First-principles data

Q: What does HSE06 ΔSCF on r²SCAN+rVV10 geometries give for a surface Si atom (bonded to 3 Si, and to Cl of the adsorbate; 0.3 Å below the adsorbate-free surface's top heavy atom; one of 2 alike) beside reacted ZrCl4 (split into Cl2Zr (on Si) and 2 × Cl (on Si)) on adsorbate-free Si(100) with buckled Si-Si dimers in a p(2×2) arrangement (adsorbate coverage of 0.85 per nm²) (remark: its lab check passed, but had no case like this; other products may be lower)?
A: The Si 2p3/2 XPS binding energy referred to the vacuum level of the surface before adsorption and calibrated to a single measured peak is 105.15 eV and the Si 2p3/2 BE shift from the substrate signal is 0.85 eV.

Task: estimate the HSE06 ΔSCF on r²SCAN+rVV10 geometries result for a surface Si atom (bonded to 3 O, and to S of the adsorbate; 1.4 Å below the adsorbate-free surface's top heavy atom) beside reacted atomic S (turned into HOS (with OH from the slab, on Si)) on hydroxylated α-cristobalite SiO2(101) (single silanols, 4.9 OH/nm²) (adsorbate coverage of 0.61 per nm²) (remark: its lab check passed, but had no case like this; other products may be lower).
Answer: Si 2p3/2 XPS binding energy referred to the vacuum level of the surface before adsorption and calibrated to a single measured peak 108.36 eV and Si 2p3/2 BE shift from the substrate signal -0.33 eV